Ba2Tl3Al (space group #156)
functional: r²SCAN
magnetization M: 0.00 μB per atom

CsAu2PS4 (space group #23)
functional: r2SCAN+rVV10
density: 5.31 g/cm^3
energy relative to the most stable decomposition products: 40 meV atom⁻¹
E_coh: 3.56 eV per atom

RbHgGeF6 (space group #2)
functional: HSE06
static k value: 5.5

Sc3AsS2 (space group #71)
functional: r²SCAN
formation enthalpy: -1.96 eV per atom